ZrTiNbN3 (zirconium titanium niobium nitride) (space group P3m1) by HSE -> lowest optical phonon at the zone centre (negative if imaginary) 151.9 cm⁻¹
MgAg2GeSe4 (space group I-4) by r²SCAN -> lowest optical phonon at the zone centre (negative if imaginary) 20.78 cm⁻¹
Sr2ZnO2Br2 (space group C2/m) by AM05 -> lowest optical phonon at the zone centre (negative if imaginary) 62.43 cm⁻¹
Al7N2P4As (space group R3m) by r²SCAN -> lowest optical phonon at the zone centre (negative if imaginary) 53.68 cm⁻¹
Si2Ge3C (space group Imm2), pressure: 20 GPa by LDA -> lowest optical phonon at the zone centre (negative if imaginary) 63.68 cm⁻¹
Ir-Ni compound Ir2Ni (space group P-3m1), +2% axial strain along [11-20] at fixed cross-section by r²SCAN -> lowest optical phonon at the zone centre (negative if imaginary) 90.36 cm⁻¹
half-Heusler ZrPdSn, +2% biaxial strain parallel to (111), zero out-of-plane strain by r²SCAN -> lowest optical phonon at the zone centre (negative if imaginary) 159.5 cm⁻¹
alpha-V2O5 (space group Pmmn) by r²SCAN -> lowest optical phonon at the zone centre (negative if imaginary) 66.02 cm⁻¹, mean electronic relative permittivity 5.008, long-wavelength refractive index (mean over directions) 2.238; vs measured: electronic permittivity 4, refractive index 2.42
Mg2Cd3HgTe6 (space group P3m1) by PET-OMat-S (machine-learned potential) -> lowest optical phonon at the zone centre (negative if imaginary) 16.19 cm⁻¹, mean lattice thermal conductivity at 300 K 2.363 W/(m K), lattice thermal conductivity across the c axis at 300 K 2.604 W/(m K), lattice thermal conductivity along the c axis at 300 K 1.881 W/(m K), mean lattice thermal conductivity at 300 K with a single isotope of each element 2.396 W/(m K)
Y6SbAs3Se2 (space group C2) by r²SCAN -> lowest optical phonon at the zone centre (negative if imaginary) 91.75 cm⁻¹
CsClI6 (space group R-3m) by PET-MAD-S 1.6 (machine-learned potential) -> lowest optical phonon at the zone centre (negative if imaginary) -53.71 cm⁻¹
At2Br (space group C2) by rVV10 -> lowest optical phonon at the zone centre (negative if imaginary) 16.63 cm⁻¹
Rb2TlRhF6 (space group Fm-3m) by HSE -> lowest optical phonon at the zone centre (negative if imaginary) -72.46 cm⁻¹
NiCoO2 (nickel cobalt oxide) (space group R-3m), under biaxial strain of +3.6% in the (0001) plane by r²SCAN -> lowest optical phonon at the zone centre (negative if imaginary) 195.0 cm⁻¹
HfRuIrAl (space group F-43m) by r²SCAN -> lowest optical phonon at the zone centre (negative if imaginary) 175.4 cm⁻¹
YSi2 (space group P6/mmm), -0.8% uniaxial strain along [0001] by r²SCAN -> lowest optical phonon at the zone centre (negative if imaginary) 142.4 cm⁻¹
Ba2La2Ag2SeS5 (space group Cm) by GGA-PBEsol -> lowest optical phonon at the zone centre (negative if imaginary) 20.82 cm⁻¹
Pd3PtAg2S6 (palladium platinum silver sulfide) (space group P-3m1) by GGA-PBEsol -> lowest optical phonon at the zone centre (negative if imaginary) 59.84 cm⁻¹
CdZn4Te5 (space group R3m) by r²SCAN -> lowest optical phonon at the zone centre (negative if imaginary) 26.23 cm⁻¹
SrMg5Te6 (strontium magnesium telluride) (space group C2/m) by GGA-PBEsol -> lowest optical phonon at the zone centre (negative if imaginary) 55.24 cm⁻¹, mean electronic relative permittivity 8.602, long-wavelength refractive index (mean over directions) 2.933
Sc-Ru-Ni-Ga compound ScRuNiGa (space group F-43m), at the lattice parameters of ScRuNiAl by GAM -> lowest optical phonon at the zone centre (negative if imaginary) 200.6 cm⁻¹
Ir-Pd-Pt compound Ir8PdPt (space group P4/m) by r²SCAN -> lowest optical phonon at the zone centre (negative if imaginary) 114.4 cm⁻¹
Ca2GaGe (calcium gallium germanide) (space group Amm2) by GGA-PBEsol -> lowest optical phonon at the zone centre (negative if imaginary) 111.8 cm⁻¹, electron-phonon coupling constant λ 0.199, electrons' mean free path at 300 K 9.303 nm
Rb2AuCuSe2 (rubidium gold copper selenide) (space group C2/m), at the lattice parameters of Cs2AuCuSe2 by GGA-PBEsol -> lowest optical phonon at the zone centre (negative if imaginary) 23.09 cm⁻¹, mean electronic relative permittivity 4.719, long-wavelength refractive index (mean over directions) 2.172
Fr2NaInF6 (space group Fm-3m) by r²SCAN -> lowest optical phonon at the zone centre (negative if imaginary) 60.85 cm⁻¹
Ir-Ag-Cu compound IrAgCu3 (space group Cm), under biaxial strain of +1.2% in the (001) plane by GGA-PBEsol -> lowest optical phonon at the zone centre (negative if imaginary) 52.78 cm⁻¹
MgZn2S2Se (space group P3m1) by GGA-PBEsol -> lowest optical phonon at the zone centre (negative if imaginary) 53.00 cm⁻¹, mean electronic relative permittivity 5.789, long-wavelength refractive index (mean over directions) 2.406
In7P3As4 (space group R3m) by GGA-PBEsol -> lowest optical phonon at the zone centre (negative if imaginary) 25.91 cm⁻¹, mean lattice thermal conductivity at 300 K 18.70 W/(m K), lattice thermal conductivity across the c axis at 300 K 19.81 W/(m K), mean lattice thermal conductivity at 300 K with a single isotope of each element 18.74 W/(m K)
Ca-Ni-Zn-Al compound CaNi3ZnAl (space group P2/m), uniaxial strain ε = -0.5% along [100] by GGA-PBEsol -> lowest optical phonon at the zone centre (negative if imaginary) 118.4 cm⁻¹
Y2BiO2 (yttrium bismuth oxide) (space group I4/mmm) by GGA-PBEsol -> lowest optical phonon at the zone centre (negative if imaginary) 62.15 cm⁻¹
CsRbPb2F6 (cesium rubidium lead fluoride) (space group Pm) by r²SCAN -> lowest optical phonon at the zone centre (negative if imaginary) 10.26 cm⁻¹, mean electronic relative permittivity 2.447, long-wavelength refractive index (mean over directions) 1.565
AuAs3O8 (space group C2/m) by SevenNet-0 (machine-learned potential) -> lowest optical phonon at the zone centre (negative if imaginary) 34.03 cm⁻¹